First-principles data

Ca2BiScO6 (space group P2_1/c, no. 14); r2SCAN+rVV10; E_f -2.75 eV per atom